Q: What does harmonic transition-state theory on RPBE//rev-vdW-DF2 give for the reaction N2H4* → 2 NH2* on Mo(110) precovered with 1.7 (Cp) per nm² (1.75 nm² cell) (remark: any barrier to entering the layer is left out)?
A: The log10(reaction probability per collision from the gas) at 300 °C, site blocking by the layer ignored is -1.2.

Q: What does harmonic transition-state theory on RPBE//rev-vdW-DF2 give for the reaction N2H4* → 2 NH2* on Ru(0001) precovered with 1.3 PhEt per nm² (1.59 nm² cell, PhEt: ethylbenzene) (remark: any barrier to entering the layer is left out)?
A: The log10(reaction probability per collision from the gas) at 300 °C, site blocking by the layer ignored is -3.6.